First-principles data

At the DD-r2SCANH with spin-orbit coupling level, Zn2VN3 (Cmc21) shows an excess of the least direct gap over the band gap by DD-r2SCANH of 0.17 eV.

According to DD-r2SCANH with spin-orbit coupling, Li₂ZrWO₆ (R3) has an excess of the least direct gap over the band gap by DD-r2SCANH of 0.07 eV.

According to DD-r2SCANH, MgB4 (Pnma) has an excess of the least direct gap over the band gap by DD-r2SCANH of 0.44 eV.

At the DD-r2SCANH with spin-orbit coupling level, K₆CdTe₄ (P6₃mc) shows an excess of the least direct gap over the band gap by DD-r2SCANH of 0.00 eV.

According to DD-r2SCANH, CsNdNb₂O₇ (Pmc2₁) (remark: 4f levels left out) has an excess of the least direct gap over the band gap by DD-r2SCANH of 0.05 eV.

According to DD-r2SCANH with spin-orbit coupling, Ca₂SnO₄ (Pbam) has an excess of the least direct gap over the band gap by DD-r2SCANH of 0.11 eV.

According to DD-r2SCANH with spin-orbit coupling, BaCdAsF (P4/nmm) has an excess of the least direct gap over the band gap by DD-r2SCANH of 0.00 eV.

At the DD-r2SCANH with spin-orbit coupling level, InSbO₄ (P2/c) shows an excess of the least direct gap over the band gap by DD-r2SCANH of 0.09 eV.

According to DD-r2SCANH with spin-orbit coupling, LuMoO4 (P-1) has an excess of the least direct gap over the band gap by DD-r2SCANH of 0.09 eV.

According to DD-r2SCANH, B4C (Cm) has an excess of the least direct gap over the band gap by DD-r2SCANH of 0.32 eV.

At the DD-r2SCANH with spin-orbit coupling level, Ga₂SiS (I-42d) shows an excess of the least direct gap over the band gap by DD-r2SCANH of 0.22 eV.

At the DD-r2SCANH with spin-orbit coupling level, BaGa2SiSe6 (P1) shows an excess of the least direct gap over the band gap by DD-r2SCANH of 0.21 eV.

According to DD-r2SCANH with spin-orbit coupling, PbAs₂O₆ (P-31m) has an excess of the least direct gap over the band gap by DD-r2SCANH of 0.37 eV.

According to DD-r2SCANH with spin-orbit coupling, MgGa₂SiN₄ (Pmn2₁) has an excess of the least direct gap over the band gap by DD-r2SCANH of 0.08 eV.

According to DD-r2SCANH with spin-orbit coupling, ZnGeAsP (I2₁2₁2₁) has an excess of the least direct gap over the band gap by DD-r2SCANH of 0.06 eV.

According to DD-r2SCANH, Ba₃Tm₄O₉ (R32) (remark: 4f levels left out) has an excess of the least direct gap over the band gap by DD-r2SCANH of 0.00 eV.

According to DD-r2SCANH with spin-orbit coupling, zinc blende GaP (F-43m) has an excess of the least direct gap over the band gap by DD-r2SCANH of 0.66 eV.

According to DD-r2SCANH with spin-orbit coupling, defect chalcopyrite CdGa₂Te₄ (I-4) has an excess of the least direct gap over the band gap by DD-r2SCANH of 0.04 eV.

At the DD-r2SCANH with spin-orbit coupling level, Mg3CdS4 (P-43m) shows an excess of the least direct gap over the band gap by DD-r2SCANH of 0.00 eV.

At the DD-r2SCANH with spin-orbit coupling level, CaCd₂BeO₄ (I-42m) shows an excess of the least direct gap over the band gap by DD-r2SCANH of 0.05 eV.

According to DD-r2SCANH with spin-orbit coupling, La₂MgTiO₆ (P2₁/c) has an excess of the least direct gap over the band gap by DD-r2SCANH of 0.00 eV.

According to DD-r2SCANH, SmAlO₃ perovskite (remark: 4f levels left out) has an excess of the least direct gap over the band gap by DD-r2SCANH of 0.02 eV.

According to DD-r2SCANH with spin-orbit coupling, LaIn₃S₆ (P2₁/m) has an excess of the least direct gap over the band gap by DD-r2SCANH of 0.04 eV.

At the DD-r2SCANH with spin-orbit coupling level, CaTa₄O₁₁ (P6₃22) shows an excess of the least direct gap over the band gap by DD-r2SCANH of 0.16 eV.

According to DD-r2SCANH with spin-orbit coupling, Y₂(CN₂)₃ (R-3c) has an excess of the least direct gap over the band gap by DD-r2SCANH of 0.10 eV.

At the DD-r2SCANH with spin-orbit coupling level, Ga₂Se₅ (C2/m) shows an excess of the least direct gap over the band gap by DD-r2SCANH of 0.34 eV.

At the DD-r2SCANH with spin-orbit coupling level, YSc₃O₆ (Ia-3) shows an excess of the least direct gap over the band gap by DD-r2SCANH of 0.06 eV.

At the DD-r2SCANH level, Sc₃AlO₆ (R-3) shows an excess of the least direct gap over the band gap by DD-r2SCANH of 0.05 eV.

According to DD-r2SCANH with spin-orbit coupling, MgCdZn₂S₄ (I-4) has an excess of the least direct gap over the band gap by DD-r2SCANH of 0.00 eV.

At the DD-r2SCANH level, Ca3BN3 (P4/mmm) shows an excess of the least direct gap over the band gap by DD-r2SCANH of 0.01 eV.

At the DD-r2SCANH with spin-orbit coupling level, AgPN₂ (I-42d) shows an excess of the least direct gap over the band gap by DD-r2SCANH of 0.77 eV.

At the DD-r2SCANH with spin-orbit coupling level, BaSi₂O₅ (C2/c) shows an excess of the least direct gap over the band gap by DD-r2SCANH of 0.00 eV.